First-principles data

PBEsol+SOC run on calcium magnesium oxide Ca₂MgO₃ [P3̄m1, No. 164], substitutional As on the O site (next to 3 Ca and 3 Mg), 1 in 12 finished: total magnetic moment per cell = 0.963 μ_B, largest local spin magnetic moment μ_spin = 0.280 μ_B, highest atom-resolved orbital moment mL in absolute value = 0.025 μ_B
WC run on magnesium indium chromium sulfide Mg₂InCr₃S₈ [R3̄m, No. 166], substitutional Ag on the Mg site, 1 in 4 (remark: not the ground state) finished: total magnetic moment per cell = 17 μ_B, largest local spin magnetic moment μ_spin = 2.882 μ_B
r²SCAN run on CsCrI3 [Pbcn], Te substituting for I (site 1 of 2), 1 in 24 finished: total magnetic moment per cell = 31 μ_B, largest local spin magnetic moment μ_spin = 3.805 μ_B
BLYP run on ZrSiO4 [I41/amd], Cr substituting for Si, 1 in 8 finished: total magnetic moment per cell = 2 μ_B, largest local spin magnetic moment μ_spin = 1.636 μ_B
vdW-DF-cx run on Al5 As3 In1 Sb3 [P3m1, No. 156], neutral Al on the Sb site (site 3 of 3), 36-atom cell (remark: doubtful: the moment doesn't fit the electron count, so bands are partly filled on this k-mesh) finished: total magnetic moment per cell = 0.667 μ_B, largest local spin magnetic moment μ_spin = 0.190 μ_B
HSE06 run on sodium actinium iron hydride NaAcFeH₆ [P3m1, No. 156], neutral Na on the Fe site, 54-atom cell finished: total magnetic moment per cell = 1 μ_B, largest local spin magnetic moment μ_spin = 0.563 μ_B
GGA-PBEsol run on double perovskite cesium sodium lanthanum chloride, neutral Cs vacancy defect, 30-atom cell (remark: doubtful: the moment doesn't fit the electron count, so bands are partly filled on this k-mesh) finished: total magnetic moment per cell = 0.504 μ_B, largest local spin magnetic moment μ_spin = 0.030 μ_B
r2SCAN+D3(BJ)-ATM run on pyrite-type GeN₂, substitutional Rh on the Ge site, 1 in 16 (remark: doubtful: the moment doesn't fit the electron count, so bands are partly filled on this k-mesh) finished: total magnetic moment per cell = 0.886 μ_B, largest local spin magnetic moment μ_spin = 0.250 μ_B
LDA run on alpha-SnS [Pnma], Rh substituting for Sn, 1 in 16 finished: total magnetic moment per cell = 0.999 μ_B, largest local spin magnetic moment μ_spin = 0.425 μ_B
r²SCAN run on F1 H2 K2 Rb1 [I4/mmm, No. 139], neutral H vacancy defect, 30-atom cell finished: total magnetic moment per cell = 1.001 μ_B, largest local spin magnetic moment μ_spin = 0.021 μ_B
r2SCAN+rVV10 run on chromium iron gallium nitride Cr₂FeGaN [P4/mmm, No. 123], neutral Fe on the Ga site, 30-atom cell finished: total magnetic moment per cell = 45.98 μ_B, largest local spin magnetic moment μ_spin = 3.104 μ_B
GGA-PBEsol run on Mo3 S6 Te2 W1 [P6̄m2, No. 187], substitutional Fe on the Mo site (next to 6 S), 1 in 9 (remark: doubtful: the moment doesn't fit the electron count, so bands are partly filled on this k-mesh) finished: total magnetic moment per cell = 2.209 μ_B, largest local spin magnetic moment μ_spin = 2.154 μ_B
mBEEF run on indium(III) antimonide-I, substitutional Mo on the In site, 1 in 16 finished: total magnetic moment per cell = 1.074 μ_B, largest local spin magnetic moment μ_spin = 0.915 μ_B
WC run on lanthanum(III) tungstate [C2/c, No. 15], substitutional Pb on the W site (4-fold site), 1 in 6 finished: total magnetic moment per cell = 2 μ_B, largest local spin magnetic moment μ_spin = 0.525 μ_B
r2SCAN+rVV10 run on Ba3NiN2O [P4/mmm], As substituting for O, 1 in 4 finished: total magnetic moment per cell = 7 μ_B, largest local spin magnetic moment μ_spin = 0.989 μ_B
LDA run on double perovskite barium lutetium tantalate, substitutional W on the Ta site, 1 in 4 (remark: doubtful) finished: total magnetic moment per cell = 0.329 μ_B, largest local spin magnetic moment μ_spin = 0.215 μ_B
GGA-PBEsol run on barium nickel oxide Ba₆Ni₅O₁₅ [R32, No. 155], substitutional Se on the Ni site (site 2 of 3), 1 in 5 finished: total magnetic moment per cell = 4 μ_B, largest local spin magnetic moment μ_spin = 1.448 μ_B
LDA run on hafnium trisulfide [P2₁/m, No. 11], substitutional Cd on the S site (site 3 of 3), 1 in 24 (remark: doubtful) finished: total magnetic moment per cell = 0.001 μ_B
LDA run on Ga4 In2 P3 Sb3 [P3m1, No. 156], neutral In vacancy defect (next to 3 P and 1 Sb), 48-atom cell (remark: doubtful) finished: total magnetic moment per cell = 0.000 μ_B, largest local spin magnetic moment μ_spin = 0.000 μ_B
GGA-PBEsol run on arsenic pentaselenide [Fdd2, No. 43], substitutional Sb on the Se site (next to 1 As and 1 Se), 1 in 20 (remark: doubtful) finished: total magnetic moment per cell = 1 μ_B, largest local spin magnetic moment μ_spin = 0.275 μ_B
r2SCAN+rVV10 run on gahnite (zinc aluminate), substitutional Co on the Zn site, 1 in 4 finished: total magnetic moment per cell = 3 μ_B, largest local spin magnetic moment μ_spin = 2.523 μ_B
LDA run on Bi1 K1 P2 S6 [P2₁, No. 4], neutral Bi vacancy defect, 40-atom cell finished: total magnetic moment per cell = 1 μ_B, largest local spin magnetic moment μ_spin = 0.411 μ_B
GGA-PBEsol run on strontium lanthanum cobalt hydride SrLaCoH₆ [F4̄3m, No. 216], neutral La interstitial, 36-atom cell (remark: doubtful) finished: total magnetic moment per cell = 6.161 μ_B
HLE17 run on rubidium scandium thallium chloride RbScTl₂Cl₆ [R3, No. 146], substitutional Zn on the Tl site (site 1 of 2), 25% Zn finished: total magnetic moment per cell = 1.021 μ_B, largest local spin magnetic moment μ_spin = 0.358 μ_B
vdW-DF-cx run on cadmium zinc telluride CdZn₅Te₆ [R3, No. 146], substitutional Ga on the Zn site (site 3 of 3), 1 in 20 (remark: doubtful) finished: total magnetic moment per cell = 0.476 μ_B, largest local spin magnetic moment μ_spin = 0.112 μ_B
LDA run on eulytite (bismuth orthosilicate), substitutional Be on the Si site, 1 in 6 finished: total magnetic moment per cell = 0.005 μ_B, largest local spin magnetic moment μ_spin = 0.000 μ_B
TASK run on Ca3BSbO3 [P63/mmc], Ge substituting for B, 1 in 6 finished: total magnetic moment per cell = 1 μ_B, largest local spin magnetic moment μ_spin = 0.255 μ_B
LDA run on tin(II) chloride [C2/m, No. 12], neutral Cu interstitial defect, 27-atom cell (remark: doubtful) finished: total magnetic moment per cell = 0.000 μ_B, largest local spin magnetic moment μ_spin = 0.000 μ_B
r²SCAN run on lanthanum titanium oxide La₄Ti₃O₁₂ [R3̄, No. 148], substitutional Bi on the Ti site (site 2 of 2), 1 in 6 finished: total magnetic moment per cell = 1 μ_B, largest local spin magnetic moment μ_spin = 0.182 μ_B
r2SCAN+rVV10 run on InSbF6 [C2/m], Ti substituting for In, 1 in 4 finished: total magnetic moment per cell = 1 μ_B, largest local spin magnetic moment μ_spin = 0.759 μ_B
r²SCAN run on silver indium platinum oxide AgInPtO₄ [Imma, No. 74], substitutional Ni on the Ag site, 1 in 4 (remark: doubtful: the moment doesn't fit the electron count, so bands are partly filled on this k-mesh) finished: total magnetic moment per cell = 1.5 μ_B, largest local spin magnetic moment μ_spin = 1.512 μ_B
AM05 run on lanthanum yttrium aluminum oxide La₂YAlO₆ [R3̄, No. 148], substitutional Ca on the Y site, 1 in 4 (remark: doubtful) finished: total magnetic moment per cell = 0.009 μ_B, largest local spin magnetic moment μ_spin = 0.001 μ_B